At the r²SCAN level, an O atom (bonded to 2 Ga and 2 Zn; 2.93 Å from the defect) at an O vacancy holding two H (charge +2; as one H on metal and a hydroxyl; the missing O was bonded to 3 Ga; nearest metals Ga at 1.8 Å, Ga at 1.8 Å, Ga at 2.5 Å, Ga at 3.3 Å and Ga at 3.4 Å) in amorphous gallium zinc oxide with an atomic Ga:Zn ratio of 5:1 (remark: such values missed their lab check; a learned potential made the glass) shows a ¹⁷O quadrupole coupling C_Q (eQV_zz/h) of 3.86 MHz and a η_Q of 0.55.

At the HSE06 on r²SCAN geometries level, an O atom (bonded to 1 In and 3 Zn at 1.95 to 2.29 Å) in amorphous In-Ga-Zn-O (In:Ga:Zn = 1:1:4) (defect-free, quenched sample 5) (remark: such values missed their lab check; a learned potential made the glass) shows a ¹⁷O quadrupole coupling C_Q (eQV_zz/h) of -2.74 MHz.

At the HSE06 on r²SCAN geometries level, an O atom (neighbours Ga at 1.86 Å (which has 4 O), Ga at 1.87 Å (4 O), In at 2.17 Å (5 O); 2.55 Å from the defect) at an O vacancy (charge +2; the missing O was bonded to 3 In and 1 Ga; nearest metals In at 2.0 Å, In at 2.2 Å, Ga at 2.4 Å, In at 2.8 Å and Zn at 3.6 Å) in amorphous InGaZnO4 of low density (4.75 g/cm³) (remark: such values missed their lab check; a learned potential made the glass; includes a lasting rearrangement of the glass) shows a ¹⁷O quadrupole coupling C_Q (eQV_zz/h) of 2.83 MHz and a η_Q of 0.25.

According to LAK on r²SCAN geometries, an O atom (bonded to 1 In and 2 Ga; 2.84 Å from the defect) at an O vacancy with one H 2.1 Å away (charge -1; as H on metal; the missing O was bonded to 1 Ga and 3 Zn; the metals nearest to the vacant site are Ga at 1.5 Å, Zn at 1.7 Å, Zn at 1.8 Å, Zn at 2.0 Å and Zn at 3.3 Å) in amorphous In-Ga-Zn-O (In:Ga:Zn = 1:1:2) (remark: such values missed their lab check; a learned potential made the glass; it may ionize in a larger cell; metals trap two of the electrons, and in HSE06 such forms are almost never as stable as charge +1) has a ¹⁷O quadrupole coupling C_Q (eQV_zz/h) of 5.30 MHz.

According to r²SCAN, an O atom (neighbours Ga at 1.87 Å (which has 4 O), In at 2.19 Å (5 O), In at 2.26 Å (3 O), In at 2.29 Å (6 O); 2.47 Å from the defect) at an O vacancy with one H 2.7 Å away (charge -1; as H on metal; the missing O was bonded to 2 In and 1 Ga; the metals nearest to the vacant site are In at 1.5 Å, Ga at 1.7 Å, In at 2.9 Å, Zn at 3.2 Å and In at 3.3 Å) in amorphous In-Ga-Zn oxide (In:Ga:Zn = 3:1:1) (remark: such values missed their lab check; a learned potential made the glass; metals trap two of the electrons, and in HSE06 such forms are almost never as stable as charge +1; includes a lasting rearrangement of the glass) has a ¹⁷O quadrupole coupling C_Q (eQV_zz/h) of 2.60 MHz and a η_Q of 0.37.

According to r²SCAN, an O atom (bonded to 2 Ga and 1 Zn; 3.45 Å from the defect) at an O vacancy holding two H (charge +2; as one H on metal and a hydroxyl; the missing O was bonded to 2 Ga and 1 Zn; nearest metals Zn at 1.7 Å, Ga at 1.8 Å, Ga at 3.1 Å, Ga at 3.3 Å and Ga at 3.3 Å) in amorphous Ga-Zn oxide (Ga:Zn = 2:1) (remark: such values missed their lab check; a learned potential made the glass; includes a lasting rearrangement of the glass) has a ¹⁷O quadrupole coupling C_Q (eQV_zz/h) of 5.63 MHz and a η_Q of 0.06.

According to r²SCAN, an O atom (bonded to 3 In and 1 Zn; 3.96 Å from the defect) at an O vacancy (charge +2; the missing O was bonded to 4 In; nearest metals In at 1.7 Å, In at 2.5 Å, In at 2.7 Å, In at 2.7 Å and Zn at 3.5 Å) in amorphous In-Zn oxide (In:Zn = 1:1) (remark: such values missed their lab check; a learned potential made the glass; the structure isn't a minimum in HSE06) has a ¹⁷O quadrupole coupling C_Q (eQV_zz/h) of -2.81 MHz and a η_Q of 0.70.

According to LAK on r²SCAN geometries, an O atom (bonded to 1 In and 2 Ga; 3.28 Å from the defect) at an O vacancy holding one H (charge +1; as H on metal; the missing O was bonded to 1 In and 3 Ga; nearest metals Ga at 1.9 Å, Ga at 1.9 Å, Ga at 2.2 Å, In at 2.3 Å and Ga at 3.4 Å) in amorphous In-Ga oxide (In:Ga = 1:2) (remark: such values missed their lab check; a learned potential made the glass) has a ¹⁷O quadrupole coupling C_Q (eQV_zz/h) of 5.00 MHz.

At the HSE06 on r²SCAN geometries level, an O atom (bonded to 4 Zn at 1.96 to 2.08 Å) in amorphous In-Zn oxide (In:Zn = 1:5) (defect-free, quenched sample 3) (remark: such values missed their lab check; a learned potential made the glass) shows a ¹⁷O quadrupole coupling C_Q (eQV_zz/h) of -3.34 MHz.

At the r²SCAN level, an O atom (bonded to 2 Ga; 3.32 Å from the defect) at an O vacancy holding one H (charge +1; as H on metal; the missing O was bonded to 3 Ga; nearest metals Ga at 1.7 Å, Ga at 1.9 Å, Ga at 2.3 Å, Ga at 3.0 Å and Ga at 3.7 Å) in amorphous-phase Ga2O3 (remark: such values missed their lab check; a learned potential made the glass) shows a ¹⁷O quadrupole coupling C_Q (eQV_zz/h) of 4.37 MHz and a η_Q of 0.89.

According to HSE06 on r²SCAN geometries, an O atom (bonded to 3 In; 3.54 Å from the defect) at interstitial H (charge +1; as a hydroxyl; nearest metals In at 2.5 Å, Zn at 2.5 Å, In at 2.6 Å, In at 2.8 Å and In at 3.0 Å) in amorphous In-Ga-Zn-O (In:Ga:Zn = 4:1:1) (remark: such values missed their lab check; a learned potential made the glass) has a ¹⁷O quadrupole coupling C_Q (eQV_zz/h) of 5.90 MHz.

According to HSE06 on r²SCAN geometries, an O atom (neighbours Ga at 1.88 Å (which has 4 O), Ga at 1.90 Å (4 O), Ga at 1.93 Å (4 O); 3.81 Å from the defect) at an O vacancy (charge +2; the missing O was bonded to 3 Ga; nearest metals Ga at 1.7 Å, Ga at 2.1 Å, Ga at 2.2 Å, Ga at 2.5 Å and Ga at 3.3 Å) in amorphous In-Ga oxide (In:Ga = 1:5) (remark: such values missed their lab check; a learned potential made the glass) has a ¹⁷O quadrupole coupling C_Q (eQV_zz/h) of 4.73 MHz and a η_Q of 0.33.

At the r²SCAN level, an O atom (bonded to 1 In and 2 Ga; 3.21 Å from the defect) at an O vacancy (charge 0; the missing O was bonded to 2 In and 2 Ga; nearest metals Ga at 1.7 Å, In at 2.3 Å, Ga at 2.4 Å, In at 2.5 Å and Ga at 3.5 Å) in amorphous indium gallium oxide with an atomic In:Ga ratio of 3:1 (remark: such values missed their lab check; a learned potential made the glass; the structure isn't a minimum in HSE06; it may ionize in a larger cell) shows a ¹⁷O quadrupole coupling C_Q (eQV_zz/h) of 3.72 MHz and a η_Q of 0.23.

According to r²SCAN, an O atom (bonded to 1 In and 2 Zn at 1.92 to 2.02 Å) in amorphous In-Ga-Zn-O (In:Ga:Zn = 2:3:1) (defect-free, quenched sample 4) (remark: such values missed their lab check; a learned potential made the glass) has a ¹⁷O quadrupole coupling C_Q (eQV_zz/h) of 4.40 MHz and a η_Q of 0.12.

According to r²SCAN, an O atom (bonded to 1 Ga and 2 Zn; 3.13 Å from the defect) at an O vacancy (charge +2; the missing O was bonded to 1 Ga and 2 Zn; nearest metals Zn at 1.7 Å, Ga at 2.6 Å, Zn at 3.1 Å, Zn at 3.2 Å and Ga at 3.3 Å) in amorphous Ga-Zn oxide (Ga:Zn = 1:2) (remark: such values missed their lab check; a learned potential made the glass) has a ¹⁷O quadrupole coupling C_Q (eQV_zz/h) of 4.91 MHz and a η_Q of 0.29.

According to r²SCAN, an O atom (bonded to 1 In, 1 Ga and 1 Zn at 1.84 to 2.14 Å) in amorphous In-Ga-Zn oxide (In:Ga:Zn = 2:1:2) (defect-free, quenched sample 7) (remark: such values missed their lab check; a learned potential made the glass) has a ¹⁷O quadrupole coupling C_Q (eQV_zz/h) of 4.26 MHz and a η_Q of 0.63.

According to r²SCAN, an O atom (bonded to 1 In, 1 Ga and 2 Zn; 3.33 Å from the defect) at an O vacancy (charge 0; the missing O was bonded to 2 Ga and 1 Zn; nearest metals Ga at 1.5 Å, Ga at 1.5 Å, Zn at 2.0 Å, Ga at 2.9 Å and Zn at 3.5 Å) in amorphous In-Ga-Zn-O (In:Ga:Zn = 1:3:2) (remark: such values missed their lab check; a learned potential made the glass) has a ¹⁷O quadrupole coupling C_Q (eQV_zz/h) of 3.30 MHz and a η_Q of 0.69.

At the r²SCAN level, an O atom (bonded to 2 In and 1 Ga; 2.51 Å from the defect) at interstitial H (charge +1; as a hydroxyl; nearest metals Ga at 2.4 Å, In at 2.6 Å, Ga at 2.9 Å, In at 2.9 Å and In at 3.1 Å) in amorphous indium gallium oxide with an atomic In:Ga ratio of 2:1 (remark: such values missed their lab check; a learned potential made the glass) shows a ¹⁷O quadrupole coupling C_Q (eQV_zz/h) of 4.19 MHz and a η_Q of 0.51.

At the r²SCAN level, an O atom (neighbours Zn at 1.94 Å (which has 4 O), Zn at 1.95 Å (4 O), Zn at 1.96 Å (4 O), Zn at 1.97 Å (4 O); 2.59 Å from the defect) at an O vacancy holding one H (charge +1; as H on metal; the missing O was bonded to 2 In and 2 Zn; nearest metals Zn at 2.2 Å, Zn at 2.3 Å, In at 2.3 Å, In at 2.6 Å and In at 3.0 Å) in amorphous indium zinc oxide with an atomic In:Zn ratio of 2:1 (remark: such values missed their lab check; a learned potential made the glass) shows a ¹⁷O quadrupole coupling C_Q (eQV_zz/h) of 0.64 MHz and a η_Q of 0.76.

According to HSE06 on r²SCAN geometries, an O atom (bonded to 3 In; 2.35 Å from the defect) at interstitial H (charge +1; as a hydroxyl; nearest metals Zn at 2.3 Å, In at 2.4 Å, In at 2.4 Å, In at 2.6 Å and In at 3.7 Å) in amorphous indium zinc oxide with an atomic In:Zn ratio of 5:1 (remark: such values missed their lab check; a learned potential made the glass) has a ¹⁷O quadrupole coupling C_Q (eQV_zz/h) of 4.72 MHz.

According to r²SCAN, an O atom (bonded to 2 In, 1 Ga and 1 Zn at 1.84 to 2.59 Å) in amorphous In-Ga-Zn oxide (In:Ga:Zn = 1:2:1) (defect-free, quenched sample 7) (remark: such values missed their lab check; a learned potential made the glass) has a ¹⁷O quadrupole coupling C_Q (eQV_zz/h) of 3.64 MHz and a η_Q of 0.88.

At the r²SCAN level, an O atom (bonded to 1 In, 1 Ga and 2 Zn at 1.89 to 2.27 Å) in amorphous In-Ga-Zn-O (In:Ga:Zn = 5:1:6) (defect-free, quenched sample 6) (remark: such values missed their lab check; a learned potential made the glass) shows a ¹⁷O quadrupole coupling C_Q (eQV_zz/h) of -2.70 MHz and a η_Q of 0.64.

At the r²SCAN level, an O atom (bonded to 1 Ga and 3 Zn at 1.90 to 2.02 Å) in amorphous In-Ga-Zn oxide (In:Ga:Zn = 2:1:3) (defect-free, quenched sample 5) (remark: such values missed their lab check; a learned potential made the glass; the sign means little, as η is near 1) shows a ¹⁷O quadrupole coupling C_Q (eQV_zz/h) of -2.02 MHz and a η_Q of 0.92.

According to r²SCAN, an O atom (bonded to 4 In; 3.62 Å from the defect) at interstitial H (charge -1; as a hydroxyl; nearest metals Ga at 2.7 Å, Zn at 2.7 Å, In at 2.8 Å, In at 3.0 Å and In at 3.2 Å) in amorphous In-Ga-Zn oxide (In:Ga:Zn = 10:1:1) (remark: such values missed their lab check; a learned potential made the glass; it may ionize in a larger cell; metals trap two of the electrons, and in HSE06 such forms are almost never as stable as charge +1; includes a lasting rearrangement of the glass) has a ¹⁷O quadrupole coupling C_Q (eQV_zz/h) of 2.34 MHz and a η_Q of 0.43.

According to r²SCAN, an O atom (bonded to 2 Ga and 1 Zn at 1.82 to 1.99 Å) in amorphous In-Ga-Zn-O (In:Ga:Zn = 3:2:1) (defect-free, quenched sample 8) (remark: such values missed their lab check; a learned potential made the glass) has a ¹⁷O quadrupole coupling C_Q (eQV_zz/h) of 5.29 MHz and a η_Q of 0.47.

At the r²SCAN level, an O atom (bonded to 4 Zn; 3.87 Å from the defect) at an O vacancy (charge 0; the missing O was bonded to 1 In and 3 Zn; nearest metals In at 1.7 Å, Zn at 1.8 Å, Zn at 2.1 Å, Zn at 2.5 Å and In at 3.3 Å) in amorphous indium zinc oxide with an atomic In:Zn ratio of 1:3 (remark: such values missed their lab check; a learned potential made the glass; it may ionize in a larger cell) shows a ¹⁷O quadrupole coupling C_Q (eQV_zz/h) of 3.74 MHz and a η_Q of 0.26.

At the HSE06 on r²SCAN geometries level, an O atom (bonded to 2 Ga and 1 Zn; 3.87 Å from the defect) at interstitial H (charge +1; as a hydroxyl; nearest metals Zn at 2.5 Å, Ga at 2.5 Å, Zn at 2.5 Å, Zn at 2.6 Å and Ga at 2.8 Å) in amorphous gallium zinc oxide with an atomic Ga:Zn ratio of 1:1 (remark: such values missed their lab check; a learned potential made the glass; includes a lasting rearrangement of the glass) shows a ¹⁷O quadrupole coupling C_Q (eQV_zz/h) of 4.15 MHz.

At the HSE06 on r²SCAN geometries level, an O atom (bonded to 2 In and 1 Ga; 3.32 Å from the defect) at an O vacancy (charge 0; the missing O was bonded to 1 In and 2 Ga; nearest metals In at 1.2 Å, Ga at 1.6 Å, Ga at 3.2 Å, Ga at 3.3 Å and Ga at 3.4 Å) in amorphous In-Ga-Zn-O (In:Ga:Zn = 1:4:1) (remark: such values missed their lab check; a learned potential made the glass; includes a lasting rearrangement of the glass) shows a ¹⁷O quadrupole coupling C_Q (eQV_zz/h) of 4.98 MHz.